DFT results

| Crystal | Functional | Remark | Electron barrier from the first layer into the second [eV] |
|---|---|---|---|
| ZnS0.125Se0.875/GaAs on Ge(110) | HSE06 with spin–orbit coupling | this method failed a lab check: barrier for electrons | -0.047 |